DFT results

| Compound | System | Method | Remark | Result |
|---|---|---|---|---|
| Gd5Si3 deposited on 3C-SiC(110) | - | r2SCAN with HSE06 band edges | this method failed its lab check; 4f levels left out | electron Schottky barrier 0.47 eV; hole Schottky barrier 1.75 eV |
| Pb(111) on Li3PO4(110) (lithiophosphate structure) | - | r2SCAN+rVV10 with HSE06 band edges | - | electron Schottky barrier 4.64 eV |
| Yb deposited on InAs(001) | - | r2SCAN with HSE06 band edges | this method failed a lab check: a barrier's change between two contacts on one III–V crystal; this method failed a lab check: a barrier's change between two nitrides or other such compounds on Si or Ge | electron Schottky barrier -0.86 eV; hole Schottky barrier 1.11 eV |
| Sr2Ru3O10(10-1) (C2/m)/Ge(100) (Fd-3m) Schottky contact | - | r2SCAN+rVV10 with HSE06 band edges | this method failed a lab check: a barrier's change between two metals on one substrate | electron Schottky barrier 0.76 eV; hole Schottky barrier -0.09 eV |
| Ru(0001) coating on Bi2O3(010) | - | r2SCAN+rVV10 with HSE06 band edges | - | electron Schottky barrier 1.18 eV |
| Pt(001) coating on WO3(−101) | - | r2SCAN+rVV10 with HSE06 band edges | - | electron Schottky barrier 0.12 eV |
| Os(0001) coating on baddeleyite-structured HfO2(−111) | - | r2SCAN+rVV10 with HSE06 band edges | - | electron Schottky barrier 2.18 eV |
| Zr3In deposited on InGaAs2(001) | - | r2SCAN with HSE06 band edges | this method failed its lab check | electron Schottky barrier -0.18 eV; hole Schottky barrier 0.70 eV |
| Si→As substitution at the CoSi2(001)/Si(001) interface (0.5 ML Co model) | 1.69×10¹⁴ per cm² | HSE06 | a nearly equal site gives another shift; an idealized interface; the same calculation in r2SCAN failed its lab check | n-type Schottky barrier height 0.50 eV; Schottky barrier height for holes 0.66 eV |
| Rh(111) (Fm-3m)/ZnSe(111)A (F-43m) Schottky contact | - | r2SCAN+rVV10 with HSE06 band edges | this method failed a lab check: a barrier's change between two metals on one substrate | electron Schottky barrier 1.45 eV; hole Schottky barrier 0.90 eV |
| Sn substituting for Ge or Si at the C49-TiSi2(010)/Si0.5Ge0.5(001) interface | 1.62×10¹⁴ per cm² | HSE06 | an idealized interface; the same calculation in r2SCAN failed its lab check | n-type Schottky barrier height 0.61 eV; Schottky barrier height for holes 0.32 eV |
| HfSi2 on Si(111), with segregated Te | - | r2SCAN with HSE06 band edges | this method failed its lab check | electron Schottky barrier 0.33 eV; hole Schottky barrier 0.79 eV |